DFT results

Q: What does WC give for CdAg2VS4 (cadmium silver vanadium sulfide) (I-4, no. 82)?
A: The net moment is 0.12 μB/atom.